Computed values

| compound | space group | functional | D(E) averaged from about 0.2 eV below to about 0.2 eV above EF [states/eV per atom] |
|---|---|---|---|
| trigonal MgS3Y2 | P-3m1, no. 164 | HSE06 hybrid DFT | 0.230 |